Formula, Case, Method, Remark, Energy relative to the wurtzite phase [meV per formula unit]
"sphalerite-structure GaN:(Mg,W) with 25 at.% Mg and 8.33 at.% W relative to all cations", "stress-free, one quasi-random Ga32Mg12W4N48 cell", r2SCAN, not checked against measurements, -21.3
rocksalt-structured Zn0.67Mg0.33O with substitutional Ca at a cation fraction of 4.17%, "stress-free, one quasi-random Zn30Mg16Ca2O48 cell", HSE06 on r2SCAN+rVV10 geometries, the same calculation in r2SCAN+rVV10 missed its lab check, 100.4
rocksalt Al0.67Sc0.33N co-doped with 8.33% Zn on the cation sublattice and 8.33% O on the anion sublattice, "stress-free, one quasi-random Al28Sc16Zn4N44O4 cell", r2SCAN+rVV10, this method missed its lab check, 119.4
"sphalerite-structure AlN:(Mg,Zr) with 25 at.% Mg and 25 at.% Zr relative to all cations", "stress-free, one quasi-random Al24Mg12Zr12N48 cell", PBEsol, not checked against measurements, -24.4
rocksalt-structured AlN with substitutional Y at a cation fraction of 16.7%, "stress-free, one quasi-random Al40Y8N48 cell", r2SCAN, the same calculation in r2SCAN+rVV10 missed its lab check, 461.8
"sphalerite-structure AlN:(Sr,Zr) with 12.5 at.% Sr and 12.5 at.% Zr relative to all cations", "stress-free, one quasi-random Al36Sr6Zr6N48 cell", HSE06 on r2SCAN+rVV10 geometries, not checked against measurements, 80.8
zinc blende GaN with Li on 12.5% of the cation sites and Zr on 25% of the cation sites, "stress-free, one quasi-random Ga30Zr12Li6N48 cell", PBEsol, not checked against measurements, 93.8
"sphalerite-structure ZnO:(Na,Al) with 4.17 at.% Na and 4.17 at.% Al relative to all cations", "stress-free, one quasi-random Zn44Na2Al2O48 cell", LDA, not checked against measurements, 23.1
"sphalerite-structure Al0.75Sc0.25N:(Ca,Hf) with 4.17 at.% Ca and 4.17 at.% Hf relative to all cations", "stress-free, one quasi-random Al32Sc12Hf2Ca2N48 cell", r2SCAN, not checked against measurements, 125.6
rock salt Zn0.67Mg0.33O with uncompensated vacancies on 4.17% of the O sites, "stress-free, one quasi-random Zn32Mg16O46 cell", r2SCAN, the same calculation in r2SCAN+rVV10 missed its lab check, 90.8
rock salt ZnO with Se on 8.33% of the anion sites, "stress-free, Zn48O44Se4 cell", HSE06 on r2SCAN+rVV10 geometries, the same calculation in r2SCAN+rVV10 missed its lab check, 330.6
"layered hexagonal GaN co-doped with 4.17 cat% Mg and 2.08 cat% Ta, held flat", "stress-free, one quasi-random Ga45Mg2TaN48 cell", r2SCAN, not checked against measurements, 438.8
rocksalt Al0.75Sc0.25N co-doped with 4.17% Ca on the cation sublattice and 4.17% O on the anion sublattice, "stress-free, one quasi-random Al34Sc12Ca2N46O2 cell", r2SCAN, the same calculation in r2SCAN+rVV10 missed its lab check, 228.8
rock salt AlN with Mg on 16.7% of the cation sites and Ge on 16.7% of the cation sites, "stress-free, one quasi-random Al32Mg8Ge8N48 cell", HSE06 on r2SCAN+rVV10 geometries, the same calculation in r2SCAN+rVV10 missed its lab check, 341.7
"sphalerite-structure GaN:(Li,Ti) with 12.5 at.% Li and 25 at.% Ti relative to all cations", "stress-free, one quasi-random Ga30Ti12Li6N48 cell", PBEsol, not checked against measurements, 81.2
"layered hexagonal GaN co-doped with 4.17 cat% Sr and 4.17 cat% Zr, held flat", "stress-free, one quasi-random Ga44Sr2Zr2N48 cell", r2SCAN+rVV10, not checked against measurements, 428.3